When Y$_{2}$AlSi$_{2}$ (yttrium aluminum silicide) (Immm) is calculated with DFT-r2SCAN, the average Y vibrational frequency ω$_{av}$ is 152 1/cm, the average Al vibrational frequency ω$_{av}$ is 226 1/cm and the average Si vibrational frequency ω$_{av}$ is 270 1/cm.
We ran DFT-r2SCAN on Na$_{2}$S$_{2}$O$_{6}$·2H$_{2}$O (Pnma) and found that its average Na vibrational frequency ω$_{av}$ is 179 1/cm, its average H vibrational frequency ω$_{av}$ is 1698 1/cm, its average S vibrational frequency ω$_{av}$ is 638 1/cm and its average O vibrational frequency ω$_{av}$ is 455 1/cm.
When AgMnSnS4 (Imma) is calculated with DFT-r2SCAN, the average Ag vibrational frequency ω$_{av}$ is 83 1/cm, the average Mn vibrational frequency ω$_{av}$ is 178 1/cm, the average Sn vibrational frequency ω$_{av}$ is 132 1/cm and the average S vibrational frequency ω$_{av}$ is 244 1/cm.
When ZnSnGe$_{2}$O$_{6}$ (C2/c) is calculated with DFT-r2SCAN, the average Zn vibrational frequency ω$_{av}$ is 178 1/cm, the average Sn vibrational frequency ω$_{av}$ is 128 1/cm, the average Ge vibrational frequency ω$_{av}$ is 298 1/cm and the average O vibrational frequency ω$_{av}$ is 443 1/cm.
We ran r2SCAN+rVV10 on C$_{12}$H$_{8}$S$_{4}$ (P$\bar{1}$) and found that its average C vibrational frequency ω$_{av}$ is 832 1/cm, its average H vibrational frequency ω$_{av}$ is 1655 1/cm and its average S vibrational frequency ω$_{av}$ is 281 1/cm.
We ran r2SCAN+rVV10 on PtGeSeS$_{2}$ (C2/m) and found that its average Pt vibrational frequency ω$_{av}$ is 122 1/cm, its average Ge vibrational frequency ω$_{av}$ is 204 1/cm, its average Se vibrational frequency ω$_{av}$ is 184 1/cm and its average S vibrational frequency ω$_{av}$ is 275 1/cm.
When Na2CaP4O12 (P4/nbm) is calculated with DFT-r2SCAN, the average Na vibrational frequency ω$_{av}$ is 193 1/cm, the average Ca vibrational frequency ω$_{av}$ is 202 1/cm, the average P vibrational frequency ω$_{av}$ is 635 1/cm and the average O vibrational frequency ω$_{av}$ is 530 1/cm.
When AgZnGaF$_{6}$ (silver zinc gallium fluoride) (P$\bar{3}$1c) is calculated with DFT-r2SCAN, the average Ag vibrational frequency ω$_{av}$ is 81 1/cm, the average Zn vibrational frequency ω$_{av}$ is 187 1/cm, the average Ga vibrational frequency ω$_{av}$ is 252 1/cm and the average F vibrational frequency ω$_{av}$ is 300 1/cm.